{"compound": "Cd5S3Se2", "space_group": "R3m", "system": "Cl substituting for S (site 1 of 3), 16.7% Cl", "method": "DFT-LDA", "remark": "doubtful", "total magnetic moment per cell [μ_B]": 0.098, "max. atomic spin moment m_s [μ_B]": 0.042}
{"compound": "4H-SiC", "space_group": "P63mc", "system": "(10-10) surface, 10.7 Å film, hydrogen-capped", "method": "r²SCAN", "electron affinity χ [eV]": 2.24}
{"compound": "NiB", "space_group": "Cmcm", "system": "(001) surface, 6.0 Å film", "method": "DFT-LDA", "density of states within about 0.2 eV of the Fermi energy [states/eV per atom]": 0.343}
{"compound": "NiAl", "space_group": "R3̄m, rhombohedral", "system": "(101̄0) slab, 4.7 Å thick", "experimental value": "bulk NiAl (CsCl structure, Pm-3m): band gap 0 eV (metallic, no gap)", "method": "GGA-PBE", "theoretical E_g [eV]": 0.00}
{"compound": "SbSeI", "space_group": "Pnma", "system": "Te substituting for I, 1 in 8", "method": "PBE+D3(BJ)", "length of lattice vector a [Å]": 8.611, "b-axis lattice constant [Å]": 4.108, "lattice parameter c [Å]": 10.33, "average bond length at the dopant site (2 nearest neighbors) [Å]": 3.020, "relative change in mean atomic volume [%]": -0.955}
{"compound": "wolframite-type ScTaO₄", "space_group": "P2/c, monoclinic", "system": "(001) slab, 10.3 Å thick", "method": "GGA-PBEsol", "electron affinity χ [eV]": 3.44}
{"compound": "AlGa2P2As", "space_group": "Imm2", "method": "GGA-PBEsol", "isotropic shear modulus μ (Hill approximation) [GPa]": 47.41, "modulus of elasticity (Hill average) [GPa]": 118.8}
{"compound": "NbWS₄", "space_group": "P6̄m2, hexagonal", "system": "scandium-on-niobium substitution (Sc_{Nb}), substituted fraction x = 1/4", "method": "GFN1-xTB (tight binding)", "remark": "doubtful: the average over energy may be far from the value at the Fermi level itself, and can even change the other way", "density of states within about 0.4 eV of the Fermi energy [states/eV per atom]": 0.420}
{"compound": "Sb4Se3Te3", "system": "S substituting for Se (6-fold site) in a sheet, 1 in 6", "method": "GGA-PBEsol", "ionization energy [eV]": 4.99}
{"compound": "Ni₂GaSb", "space_group": "Pmn2₁, orthorhombic", "system": "(100) slab, 7.3 Å thick", "method": "GGA-PBE", "WF [eV]": 4.53}
{"compound": "LiCuO", "space_group": "C2/m", "system": "neutral Cu vacancy (5-fold site), 24-atom cell", "method": "GGA-PBE", "remark": "doubtful: the moment doesn't fit the electron count, so bands are partly filled on this k-mesh", "total magnetic moment per cell [μ_B]": 0.874, "max. atomic spin moment m_s [μ_B]": 0.141}
{"compound": "Zr₂AlC MAX phase", "system": "boron-on-carbon substitution (B_{C}), substituted fraction x = 1/8", "method": "GGA-PBEsol", "density of states within about 0.4 eV of the Fermi energy [states/eV per atom]": 0.488}
{"compound": "Fe₅Ni₂", "space_group": "C2/m, monoclinic", "method": "MACE-MPA-0 (machine-learned potential)", "heat of formation [eV per atom]": 0.05}
{"compound": "B2 CoAl", "system": "(110) slab, 10.0 Å thick", "method": "GGA-PBEsol", "mean distance to the closest neighbouring atom [Å]": 2.414, "vertical distance between the film's topmost and bottommost nuclei [Å]": 8.205, "minimum distance between any two atoms [Å]": 2.372}
{"compound": "In₂Ga₂SSe₃", "space_group": "Cm, monoclinic", "system": "2D form, layer count 1", "method": "r2SCAN+D3(BJ)", "energy of cleavage [J/m²]": 0.26}
{"compound": "CuAl2-type Zr₂Rh", "system": "gold-on-rhodium substitution (Au_{Rh}), substituted fraction x = 1/8", "method": "r²SCAN", "density of states within about 0.4 eV of the Fermi energy [states/eV per atom]": 1.179}